Formula	Symmetry	Case	Theory	Remark	Result
beta-Sn	I41/amd	(001) surface, 11.3 Å film	PBEsol	-	N(E) within ~0.4 eV of E_F 0.508 states/eV per atom
InSc2YN4	P4mm, tetragonal	titanium substitutional on scandium (Ti_Sc) (site 1 of 2), substituted fraction x = 1/8	PBEsol	-	unit cell dimension a 3.256 Å; c-axis lattice parameter 9.275 Å; average distance from the impurity site to the 6 nearest atoms 2.212 Å; volumetric strain based on volume per atom -0.935 %
CdCl2-type CoCl2	R-3m	sheet, 1 layer	LDA+U	doubtful: the run may have ended in a false, metastable or unconverged electronic or spin state	workfunction 6.80 eV
Sr2CN2Cl2	C2/m, monoclinic	-	HSE06@PBE	-	calculated minimum direct band gap 5.997 eV